Simulation summary

zinc-blende ZnS (110) surface, 11.4 Å thick layer by DFT-LDA (remark: doubtful: it includes the strain energy of another functional's geometry) → surface formation energy 0.6 J/m^2
wurtzite CdSe (10-10) surface, 11.1 Å thick layer by DFT-LDA → surface formation energy 0.4 J/m^2
Ba2N (R-3m), (11-20) surface, 5.9 Å film by PET-OMat-S (machine-learned potential) → surface formation energy 0.3 J/m^2
Ni2CuSn (Ama2), (100) surface, 8.5 Å film by revPBE (remark: doubtful: it includes the strain energy of another functional's geometry) → surface formation energy 0.9 J/m^2
Cu2NI (C2), (100) surface, 9.3 Å film by PET-OMat-S (machine-learned potential) → surface formation energy 0.2 J/m^2
Al2Cd (100) surface (I4/mmm), 7.6 Å thick layer by PET-OMAD-S (machine-learned potential) → surface formation energy 0.8 J/m^2
In4AlP3Sb2 (11-20) surface (R3m), 4.3 Å thick layer by DFT-LDA (remark: doubtful: it includes the strain energy of another functional's geometry) → surface formation energy 0.5 J/m^2
rock-salt ZrN (001) surface (Fm-3m), 13.8 Å thick layer by DFT (PBEsol) (remark: doubtful: it includes the strain energy of another functional's geometry) → surface formation energy 1.6 J/m^2
Au2S3 (010) surface (Fdd2), 10.6 Å thick layer by MACE-MPA-0 (machine-learned potential) → surface formation energy 0.4 J/m^2
TiZrO4 (100) surface (P-42_1m), 9.5 Å thick layer by DFT (PBE) → surface formation energy 0.7 J/m^2
Ge2STe (11-20) surface (R3m), 4.0 Å thick layer by DFT (PBE) (remark: doubtful: it includes the strain energy of another functional's geometry) → surface formation energy 0.1 J/m^2
W2MoCrN4 (010) surface (Cm), 4.2 Å thick layer by DFT (PBEsol) → surface formation energy 2.5 J/m^2